Computed values

Mg3IrO6 [R-3] | r2SCAN | calculated density 5.54 g/cc | decomposition energy (negative if stable) 27 meV atom⁻¹ | atomization energy per atom 5.00 eV per atom
ordered Ge0.5Si0.5 [P-6m2], carriers: holes | full matrix elements in PBEsol, on HSE06's bands | μh from full matrix elements 4200 cm2/V·s
Li2ZnIn4Se4S2 [P-3m1] | an independent-particle absorption spectrum (r2SCAN, shifted to HSE06's gap) | calculated absorption onset offset E_onset − Eg 0.04 eV | Δn at 589 nm 0.141 | refractive index at a wavelength of 589 nm 2.81
Gd2GeO5 [P21/c] | r2SCAN | modulus of elasticity in shear 48 GPa | Young's modulus (Y) 126 GPa
Co2Be9Si [P-4m2] | r2SCAN | mean atomic volume 8.1 Å³ per atom
BeGa2SnO6 [Pnma] | HSE06 | ΔEf -2.05 eV per atom
RbCu2I2Br [Imm2] | DD-r2SCANH with spin-orbit coupling | offset of the lowest direct gap above the band gap computed with DD-r²SCANH 0.00 eV
Rb4KTlCd2Ga2Se8 [P21] | HSE06 | magnetic moment per atom 0.00 μ_B/atom